Calculations on defect complex of an oxygen vacancy and an added hydrogen atom near the a-HfO<sub>2</sub>/a-InGaZn<sub>4</sub>O<sub>7</sub> heterointerface (0.9 Å into the amorphous InGaZn4O7 from interface 2) with r2SCAN (remark: one site in one model; shallow levels aren't counted; the passivant doesn't stay bonded at the defect; a nearby site is lower; a lower state of another sort isn't counted; includes a wider rearrangement of the stack) yield a stable charge q between the valence and conduction band edges of a-InGaZn<sub>4</sub>O<sub>7</sub> of 2 e.